Relaxed structures from a DFT study of Sb on Si's site near the interface of SiO2 on Si3N4

They can include metastable forms and reference structures, such as a clean host or a free molecule. Learned potentials proposed many of the starting structures, and made any amorphous part.

A periodic cell (H22N162O150SbSi193, charge +1), relaxed in HSE06:
528
Lattice="11.3 11.3 0 -11.3 11.3 0 0.0291 0.0511 25.4063" pbc="T T T"
O 8.467 8.915 0.057
O -4.992 10.147 0.137
Si -4.444 8.621 0.242
O 6.312 10.172 0.151
O -2.258 5.885 0.342
Si 6.928 8.677 0.278
Si -8.077 9.73 0.304
Si 3.229 9.764 0.311
O -0.817 10.589 0.33
O 10.563 10.614 0.325
N 1.825 6.551 0.358
N -0.579 7.879 0.433
O -2.291 17.222 0.358
N 1.807 17.767 0.352
N -0.56 19.173 0.441
Si -1.676 2.229 0.678
O 4.968 5.898 0.711
Si -1.663 13.565 0.697
N -7.094 8.372 0.803
N 4.208 8.406 0.831
O 5.003 17.224 0.79
O -0.205 2.91 0.874
N 1.684 9.31 0.874
N 1.692 20.561 0.884
Si 1.136 1.955 1.027
O -0.213 14.257 0.95
N -7.516 11.146 1.085
N 3.789 11.17 1.096
Si 1.156 13.332 1.065
Si -5.165 16.098 1.062
Si 6.133 16.103 1.087
N -2.977 3.098 1.302
Si 3.496 3.783 1.266
Si -5.785 10.909 1.285
Si 5.519 10.942 1.293
N -3.001 14.409 1.29
Si 3.484 15.137 1.335
Si -1.285 6.615 1.406
Si -1.282 17.925 1.412
N -5.025 12.337 1.622
N 6.277 12.364 1.628
O -8.749 13.809 1.563
O 2.561 13.846 1.681
N -6.202 14.809 1.7
N 5.095 14.827 1.738
N -4.67 7.965 1.829
N 6.624 7.971 1.832
N -2.032 12.187 1.831
N 9.262 12.158 1.823
Si -0.68 11.14 1.889
Si 10.625 11.124 1.898
N -0.074 5.508 1.984
Si 1.539 6.135 1.972
N -0.094 16.814 2.005
Si 1.529 17.435 1.974
Si -3.522 12.908 2.076
Si 7.786 12.908 2.092
N 0.677 0.876 2.232
N 0.682 12.186 2.215
N 2.721 4.93 2.257
N 2.718 16.265 2.345
N -4.171 5.289 2.421
Si -6.265 8.416 2.374
Si 5.052 8.457 2.401
N -4.201 16.593 2.414
Si 1.314 9.214 2.579
Si 1.311 20.49 2.578
Si -5.777 13.456 2.719
Si 5.529 13.477 2.737
Si -3.248 3.904 2.805
N -0.309 9.776 2.849
N -6.093 10.056 2.799
N 5.222 10.092 2.811
Si -3.267 15.206 2.802
N -2.138 7.106 2.889
Si -7.542 11.018 2.88
Si 3.765 11.047 2.895
N -2.151 18.412 2.894
N -0.315 21.063 2.855
Si -3.899 6.927 2.952
H -1.019 9.059 2.95
Si -3.903 18.226 2.957
H -1.025 20.347 2.953
N 1.496 7.551 3.059
N 1.479 18.844 3.081
Si -0.303 4.619 3.449
N -4.229 13.86 3.407
N 7.09 13.863 3.42
H 3.58 6.989 3.486
N -8.915 10.187 3.511
N 2.397 10.192 3.513
Si -0.32 15.922 3.458
H 3.624 18.189 3.471
N -7 12.574 3.615
N 4.315 12.585 3.64
N 0.897 3.421 3.703
N -1.791 3.854 3.737
N -6.893 7.485 3.685
N 4.412 7.516 3.692
N 0.875 14.726 3.742
N -1.812 15.153 3.735
Si 0.712 1.693 3.832
Si 2.405 4.228 3.803
Si 0.711 12.996 3.831
Si 2.379 15.54 3.855
H -1.566 1.889 4.113
H -1.565 13.186 4.108
N -0.834 12.578 4.441
N -0.832 1.288 4.451
Si -1.638 6.716 4.53
Si -1.646 18.019 4.532
N -0.126 5.998 4.625
N -4.472 7.378 4.574
N 6.822 7.384 4.573
N -0.141 17.299 4.641
N 2.436 5.665 4.67
Si 1.356 6.913 4.712
N 2.413 16.967 4.734
Si 1.344 18.219 4.729
N -9.337 12.442 4.9
N 1.965 12.441 4.899
N 3.443 3.523 4.961
N 3.427 14.827 5.001
N -2.856 5.556 5.1
Si -9.406 10.716 5.101
Si 1.896 10.719 5.104
Si -7.773 13.16 5.099
Si 3.526 13.166 5.114
N -2.872 16.858 5.097
Si -6.055 7.203 5.157
Si 5.243 7.21 5.162
H -3.886 13.762 5.202
H 7.423 13.77 5.206
Si -2.262 4.025 5.459
Si -2.275 15.326 5.456
N 0.328 10.411 5.668
N 0.326 21.713 5.67
N -2.029 7.777 5.837
Si -1.017 11.607 5.777
Si 10.283 11.607 5.781
N -2.039 19.077 5.842
Si 3.307 4.987 5.929
Si -3.511 6.848 5.915
Si -3.517 18.15 5.917
N 4.864 5.665 6.006
N -3.237 14.012 5.956
N 8.071 14.016 5.962
Si 3.309 16.292 5.964
N 4.871 16.962 6.014
N 1.874 7.681 6.193
N -8.228 10.139 6.236
N 3.071 10.137 6.24
N 1.858 18.996 6.213
N -2.379 10.678 6.267
N 8.92 10.679 6.27
H -0.446 5.01 6.379
H -5.749 10.668 6.42
H 5.551 10.666 6.422
H -0.466 16.317 6.373
N -6.235 8.271 6.548
N 5.066 8.274 6.553
N -1.123 4.312 6.657
N -7.122 12.833 6.673
N 4.178 12.83 6.685
N -1.139 15.616 6.656
Si -7.943 8.52 6.796
Si 3.36 8.519 6.796
Si -2.004 9.082 6.888
Si -2.007 20.382 6.892
Si -7.021 11.129 6.968
Si 4.28 11.128 6.973
N -0.57 0.847 7.317
N 2.277 5.157 7.338
N -0.568 12.149 7.312
N -4.294 6.551 7.387
Si 0.353 10.638 7.377
N 2.285 16.47 7.374
Si -5.513 16.569 7.423
Si 5.796 16.568 7.427
N -4.303 17.851 7.387
Si 0.353 21.934 7.379
Si -3.831 13.787 7.547
Si 7.472 13.787 7.552
N -5.237 14.842 7.641
N 6.066 14.84 7.647
Si 1.835 6.781 7.729
N -3.605 9.157 7.727
N 7.693 9.157 7.732
Si -3.321 10.892 7.742
Si 7.978 10.892 7.745
Si 1.833 18.092 7.744
Si -4.971 8.131 7.845
Si 6.328 8.132 7.85
N -0.539 9.279 7.941
N -4.505 12.168 7.909
N 6.796 12.168 7.914
N -0.543 20.579 7.946
N -9.669 11.504 8.136
N 1.63 11.507 8.137
Si -6.62 13.844 8.081
Si 4.679 13.845 8.088
Si -1.043 3.791 8.246
Si -1.047 15.095 8.244
N 0.59 3.153 8.265
N 3.167 7.68 8.317
N 0.586 14.457 8.262
N 3.17 18.991 8.324
Si 0.534 1.49 8.41
Si 0.532 12.794 8.407
N -2.368 2.711 8.504
N -2.371 14.011 8.5
Si 1.963 4.061 8.614
Si 1.958 15.362 8.629
N -7.088 10.844 8.693
N 4.213 10.84 8.697
N 4.899 5.539 8.84
N 4.91 16.841 8.844
N 0.586 6.945 8.923
N -8.03 14.386 8.872
N 3.267 14.385 8.878
N 0.586 18.249 8.94
N -2.423 11.159 9.18
N 8.877 11.157 9.182
Si -5.637 11.668 9.229
Si 5.662 11.667 9.234
Si 0.243 8.598 9.29
Si 0.238 19.901 9.299
Si 4.301 7.012 9.438
Si -8.709 10.967 9.429
Si 2.59 10.968 9.429
Si 4.304 18.313 9.437
N -5.676 8.143 9.457
N 5.619 8.142 9.458
N -1.074 4.857 9.586
Si -1.892 12.755 9.575
Si 9.41 12.752 9.578
N -1.078 16.157 9.588
H -6.027 16.278 9.596
H 5.281 16.283 9.603
N -6.205 13.157 9.7
N 5.093 13.154 9.705
N 1.693 9.543 9.856
N 1.687 20.848 9.861
N -0.211 1.263 9.967
N -0.212 12.566 9.964
H -1.912 4.816 10.146
N 1.721 4.839 10.143
H -1.924 16.129 10.136
Si 0.253 5.74 10.192
N 1.71 16.129 10.16
Si 0.249 17.038 10.201
N -4.832 10.646 10.288
N 6.468 10.642 10.291
Si -7.735 13.595 10.408
Si 3.562 13.593 10.412
Si -3.248 11.177 10.671
Si 8.053 11.174 10.673
N -8.893 12.294 10.66
N 2.405 12.291 10.661
Si -5.426 9.136 10.837
Si 5.874 9.132 10.84
N -0.392 8.673 10.881
N -0.397 19.978 10.89
N 3.873 6.488 11.032
H -2.5 7.033 11.034
N -2.86 12.873 10.97
N 8.442 12.87 10.973
N 3.866 17.79 11.027
H -2.498 18.329 11.03
Si 2.933 5.02 11.34
Si 2.929 16.32 11.346
Si 0.651 0.856 11.367
Si 0.648 12.157 11.366
Si 1.175 9.206 11.455
Si 1.172 20.509 11.46
N -7.63 14.773 11.706
N 3.665 14.772 11.706
N -0.126 6.249 11.829
Si -1.325 7.532 11.761
N -0.128 17.55 11.837
Si -1.329 18.83 11.764
O -4.244 8.744 11.913
O 7.056 8.735 11.915
N -6.822 9.166 11.904
N 4.48 9.16 11.909
N -2.592 10.758 12.226
N 8.71 10.753 12.227
Si -7.533 7.634 12.31
Si 3.769 7.63 12.318
N -10.35 10.675 12.268
N 0.947 10.672 12.264
N 2.042 8.011 12.391
N 2.041 19.315 12.394
Si -2.219 12.471 12.483
Si 9.084 12.466 12.484
N -0.511 1.591 12.591
N -0.514 12.891 12.591
O 2.235 5.413 12.766
O 2.237 16.719 12.774
Si 1.157 6.613 12.922
O 5.596 16.034 12.936
Si 1.157 17.916 12.929
Si -3.857 9.937 12.994
Si 7.446 9.928 12.994
N -5.207 11.058 13.023
N 6.095 11.053 13.025
O -5.703 16.028 12.971
Si 4.522 14.827 13.25
N -1.689 8.158 13.314
Si -6.681 10.236 13.304
Si 4.618 10.235 13.304
Si -6.786 14.824 13.26
N -1.706 19.449 13.315
H -1.12 8.973 13.516
O -8.028 11.116 13.504
O 3.269 11.113 13.501
H -1.13 20.257 13.526
O -5.907 13.528 13.591
O 5.408 13.534 13.578
N -6.644 7.053 13.747
O -3.266 12.945 13.655
O 8.041 12.938 13.66
N 4.646 7.049 13.767
Si -9.589 10.748 13.787
Si 1.707 10.745 13.782
Si -5.294 5.961 13.909
O -3.847 6.75 13.884
Si -4.792 12.443 13.944
Si 6.512 12.441 13.942
O -3.86 18.028 13.943
Si -5.313 17.249 13.956
Si 0.113 1.881 14.133
Si 0.109 13.18 14.134
O 1.157 3.102 14.22
O 1.154 14.399 14.219
O 0.844 6.88 14.503
Si -2.892 7.938 14.511
O 0.838 18.192 14.506
Si -2.895 19.232 14.526
O 3.58 3.722 14.617
N -3.729 9.441 14.643
N 7.568 9.435 14.643
O -10.35 11.881 14.611
O 0.942 11.874 14.608
O 3.589 15.014 14.607
O 1.512 9.428 14.666
O 1.515 20.734 14.673
N -6.447 9.547 14.89
N 4.848 9.546 14.89
O -1.054 2.131 15.199
Si -6.781 7.92 15.236
O -1.064 13.424 15.198
O -5.104 5.165 15.319
Si 4.512 7.925 15.252
Si 2.228 3.296 15.431
Si 1.527 8.025 15.444
Si 2.235 14.596 15.424
O -5.165 16.459 15.381
Si 1.533 19.329 15.45
O -4.898 11.831 15.458
O 6.398 11.831 15.456
Si -5.013 10.194 15.623
Si 6.286 10.193 15.613
O 3.042 7.643 15.841
O 3.051 18.935 15.822
O -2.198 7.758 15.958
O -2.173 19.075 15.962
O -5.671 7.402 16.327
O -8.895 13.189 16.272
O 2.391 13.185 16.263
O 5.617 7.41 16.353
O 1.528 4.38 16.474
O 1.556 15.695 16.458
Si -4.978 5.97 16.709
Si -1.064 1.978 16.798
O -0.812 5.796 16.834
Si -1.067 13.299 16.8
O -0.782 17.106 16.832
Si -4.976 17.289 16.751
O 0.802 8.243 16.864
O 0.828 19.552 16.878
Si -2.017 6.793 17.235
O -5.156 9.982 17.239
O 6.15 9.966 17.223
O 8.745 12.843 17.163
O -2.572 12.933 17.19
Si -1.988 18.098 17.23
O 0.08 0.961 17.288
O -3.489 6.102 17.341
O 0.059 12.255 17.283
O -3.464 17.408 17.321
Si 0.195 4.669 17.394
Si -9.615 12.202 17.392
Si 1.667 12.198 17.382
Si 0.234 15.982 17.394
O -0.721 3.362 17.522
O -9.328 10.584 17.506
O 1.949 10.573 17.492
O -0.683 14.675 17.508
O 5.463 16.42 17.738
O -5.787 16.497 17.872
Si 1.191 9.25 18.083
Si 1.223 20.553 18.101
O -6.628 14.113 18.363
O 4.672 14.088 18.379
Si 7.96 13.076 18.542
Si -5.462 10.784 18.619
Si 5.821 10.762 18.597
Si -3.336 13.118 18.587
O 7.266 14.538 18.59
O -1.652 7.511 18.66
O -0.225 9.697 18.729
O -4.461 12.014 18.709
O 6.825 11.988 18.707
O 2.252 12.86 18.743
O -4.05 14.572 18.717
Si 5.793 15.204 18.73
O -1.635 18.808 18.658
O -0.201 20.994 18.744
O -6.912 11.488 18.791
O 4.37 11.456 18.753
O -9.039 12.878 18.756
Si -5.531 15.22 18.806
O 0.557 5.104 18.903
O 0.6 16.395 18.898
Si 3.819 12.935 19.131
Si -7.473 12.966 19.135
O 2.045 8.366 19.185
O 2.097 19.696 19.192
Si -1.334 8.844 19.544
Si -1.324 20.142 19.541
O -2.251 12.794 19.73
O 9.035 12.771 19.703
O -2.742 9.579 19.79
O 8.553 9.572 19.755
O -5.265 9.847 19.933
O 6.016 9.806 19.899
O 5.735 15.921 20.169
O 3.837 17.87 20.226
O 3.791 6.557 20.272
O -5.742 15.824 20.294
Si 0.685 4.956 20.494
Si 2.451 7.47 20.479
Si 0.743 16.268 20.497
Si 2.502 18.772 20.479
O 1.802 3.806 20.723
O 3.918 13.396 20.675
O -7.37 13.48 20.677
O 1.843 15.108 20.731
Si 7.349 9.816 20.82
Si -3.938 9.841 20.864
O 1.313 17.739 20.926
O 1.285 6.41 20.973
O -0.69 8.747 21.049
Si 4.839 16.906 21.081
O -0.721 20.047 21.059
Si 4.766 5.616 21.167
Si 8.911 12.262 21.231
O -0.678 4.493 21.292
Si -2.342 12.288 21.261
O -0.642 15.838 21.286
Si 3.071 3.237 21.522
O -3.644 11.322 21.511
O 7.616 11.292 21.477
Si 3.137 14.534 21.51
O -1.076 11.356 21.631
O 10.185 11.352 21.63
O 2.834 8.47 21.705
O 2.858 19.771 21.717
O -5.499 6.518 21.979
O 5.79 6.49 22.028
O -4.032 8.699 22.011
O 7.256 8.673 21.967
O -2.339 13.705 22.05
O 8.845 13.692 22.005
O 3.999 15.831 21.962
O 3.81 4.616 22.121
Si -0.479 9.952 22.143
Si -0.491 21.254 22.144
Si -1.335 3.487 22.43
O 1.094 10.265 22.408
O 1.087 21.569 22.378
Si -1.247 14.845 22.457
O -8.714 13.68 22.781
O 2.666 13.753 22.82
O -0.138 2.495 22.907
Si -4.485 7.387 22.873
Si 6.839 7.392 22.875
Si -9.13 9.214 22.964
Si 2.185 9.224 22.965
O -0.007 13.974 22.991
O -3.206 6.464 23.275
O -3.187 17.772 23.261
O -1.165 9.434 23.506
O -1.185 20.755 23.514
Si 1.266 2.68 23.62
O -1.978 4.287 23.684
O 1.174 4.39 23.716
Si 1.411 14.233 23.681
O -1.95 15.625 23.698
O 1.32 8.098 23.791
O 1.455 15.91 23.758
O 1.272 19.45 23.799
O 3.847 6.79 23.883
O 3.675 17.839 24.008
O -8.095 9.839 24.058
O 3.214 9.84 24.064
Sb 2.544 5.513 24.325
Si -2.964 5.342 24.432
N -5.186 7.776 24.388
N 6.209 7.825 24.416
Si -2.946 16.662 24.432
Si 2.544 16.795 24.586
H -1.754 13.131 24.732
H 9.488 13.096 24.718
O 1.413 1.683 24.869
O 1.498 13.184 24.913
O -4.369 4.756 25.028
O -4.367 16.073 25.003
O 3.459 4.064 25.061
Si -6.594 7.161 25.13
Si -1.362 9.275 25.095
Si -1.293 20.592 25.11
Si 4.808 7.256 25.174
O 3.361 15.533 25.192
Si 1.063 8.056 25.395
O -2.868 8.869 25.357
Si 1.093 19.285 25.39
